* ThSnF<sub>6</sub> [No. 143], compare: mixture: PBEsol against the same mixture energy above the competing phase assemblage at the GGA-PBEsol level 26 meV atom⁻¹
* RhPdAs [Pnma], compare: mixture: PBEsol against the same mixture energy above the competing phase assemblage at the GGA-PBEsol level -43 meV atom⁻¹
* CrOCl [Pmmn], compare: mixture: PBEsol against the same mixture energy above the competing phase assemblage at the GGA-PBEsol level 44 meV atom⁻¹
* Yb<sub>3</sub>Ga<sub>4</sub>Al<sub>5</sub> [No. 123], compare: mixture: PBEsol against the same mixture energy above the competing phase assemblage at the GGA-PBEsol level -8 meV atom⁻¹
* monoclinic Cu<sub>2</sub>SiS<sub>3</sub>, compare: mixture: PBEsol against the same mixture energy above the competing phase assemblage at the GGA-PBEsol level 2 meV atom⁻¹
* Li<sub>2</sub>Mg<sub>5</sub>Ni<sub>3</sub>O<sub>10</sub> [No. 2], compare: mixture: PBEsol against the same mixture energy above the competing phase assemblage at the GGA-PBEsol level 28 meV atom⁻¹
* ordered PtSn<sub>0.5</sub>Si<sub>0.5</sub> [No. 59], compare: mixture: PBEsol against the same mixture energy above the competing phase assemblage at the GGA-PBEsol level 33 meV atom⁻¹
* shandite-type Ni<sub>3</sub>Pb<sub>2</sub>Se<sub>2</sub> [No. 166], compare: mixture: PBEsol against the same mixture energy above the competing phase assemblage at the GGA-PBEsol level 47 meV atom⁻¹
* Pb<sub>2</sub>S<sub>3</sub> [No. 62], compare: mixture: PBEsol against the same mixture energy above the competing phase assemblage at the GGA-PBEsol level 139 meV atom⁻¹
* barite-type KClO<sub>4</sub>, compare: mixture: PBEsol against the same mixture energy above the competing phase assemblage at the GGA-PBEsol level -90 meV atom⁻¹
* AcAuN [No. 12], compare: mixture: PBEsol against the same mixture energy above the competing phase assemblage at the GGA-PBEsol level 118 meV atom⁻¹
* MgNiF<sub>6</sub> [No. 148], compare: mixture: PBEsol against the same mixture energy above the competing phase assemblage at the GGA-PBEsol level -93 meV atom⁻¹
* BePO<sub>3</sub>F [No. 146], compare: mixture: PBEsol against the same mixture energy above the competing phase assemblage at the GGA-PBEsol level 16 meV atom⁻¹
* L12 ScPt<sub>3</sub> [No. 221], compare: mixture: PBEsol against the same mixture energy above the competing phase assemblage at the GGA-PBEsol level -137 meV atom⁻¹
* SrCoOSe [No. 186], compare: mixture: PBEsol against the same mixture energy above the competing phase assemblage at the GGA-PBEsol level 52 meV atom⁻¹
* KAu<sub>3</sub>Se<sub>2</sub> [No. 164], compare: mixture: PBEsol against the same mixture energy above the competing phase assemblage at the GGA-PBEsol level 31 meV atom⁻¹
* cubic LiErRh₂ [No. 225], compare: mixture: PBEsol against the same mixture energy above the competing phase assemblage at the GGA-PBEsol level 76 meV atom⁻¹
* KLi(ClO4)2 [P-3], compare: mixture: PBEsol against the same mixture energy above the competing phase assemblage at the GGA-PBEsol level -70 meV atom⁻¹
* Hg4SeS3 [Pm], compare: mixture: PBEsol against the same mixture energy above the competing phase assemblage at the GGA-PBEsol level 39 meV atom⁻¹
* CaTmNiGe<sub>3</sub> [No. 65], compare: mixture: PBEsol against the same mixture energy above the competing phase assemblage at the GGA-PBEsol level 60 meV atom⁻¹
* YB<sub>2</sub>C<sub>2</sub> [No. 127], compare: mixture: PBEsol against the same mixture energy above the competing phase assemblage at the GGA-PBEsol level -25 meV atom⁻¹
* Fe3As2P4 [Pnnm], compare: mixture: PBEsol against the same mixture energy above the competing phase assemblage at the GGA-PBEsol level 19 meV atom⁻¹
* NaLa2PS2 [P-3m1], compare: mixture: PBEsol against the same mixture energy above the competing phase assemblage at the GGA-PBEsol level 4 meV atom⁻¹